Calculated properties

| compound | space group | system | functional | remark | result |
|---|---|---|---|---|---|
| aluminum arsenide (AlAs) | F-43m, no. 216 | [11-2] shear on (111) at fixed hydrostatic p = 8 GPa, other σij relaxed, σ and ε taken with respect to the unsheared state at p | r2SCAN | - | relative volume change at 42% shear strain -6.9 % |
| Re | P63/mmc | in tension along [2-1-10], other stresses relaxed | r2SCAN | in r2SCAN the structure is unstable, or nearly so, even before it's strained; the structure may change to another form before the highest stress | volume change at 8.1% tensile strain 2.1 %; volume change at 8.8% tensile strain 2.1 %; volume change at 10% tensile strain 2.3 %; volume change at 12.5% tensile strain 2.8 %; volume change at 14.2% tensile strain 3.0 %; volume change at 15% tensile strain 3.0 % |
| ZrC | Fm-3m | in tension along [100], other stresses relaxed | r2SCAN | past the first instability in r2SCAN | volume change at 25% tensile strain 18.3 %; volume change at 27.5% tensile strain 20.2 % |
| niobium silicide (NbSi2) | P6_222, no. 180 | C40, [01-10](0001) shear, all other σij = 0 | r2SCAN | - | relative volume change at 24.5% shear strain 1.7 % |
| W | Im-3m, no. 229 | periodically ordered alloy containing 1 Bi_W per 16 W lattice sites, charge-neutral W15Bi cell with Pm-3m symmetry, uniaxial tensile loading along [100], all other stress components relaxed to zero | r2SCAN | - | volume change at 15% tensile strain 4.1 %; volume change at 17.5% tensile strain 4.4 %; volume change at 20% tensile strain 4.2 % |
| indium arsenide (InAs) | F-43m, no. 216 | (111)[11-2] shear superimposed on a constant hydrostatic tensile stress of 2 GPa, other stress components relaxed, stress and strain relative to the hydrostatic state | r2SCAN | - | relative volume change at 42% shear strain -5.7 %; relative volume change at 45.5% shear strain -6.9 %; relative volume change at 49% shear strain -8.1 % |
| MoSi2 | P6222 | C40 structure, in shear on (0001) along [-12-10], other stresses relaxed | r2SCAN | treated as a metal, though r2SCAN gives it a small gap | relative volume change at 1.4% shear strain 0.0 %; relative volume change at 3.5% shear strain 0.1 %; relative volume change at 7% shear strain 0.2 %; relative volume change at 10.5% shear strain 0.4 %; relative volume change at 14% shear strain 0.7 %; relative volume change at 17.5% shear strain 1.2 % |
| intermetallic CoAl | Pm-3m, no. 221 | under hydrostatic tension | r2SCAN | run without spin, though a magnetic state lies lower at the highest stress | relative volume change at 12% mean linear strain 40.5 %; relative volume change at 14% mean linear strain 48.2 %; relative volume change at 16% mean linear strain 56.1 %; relative volume change at 18% mean linear strain 64.3 %; relative volume change at 20% mean linear strain 72.8 % |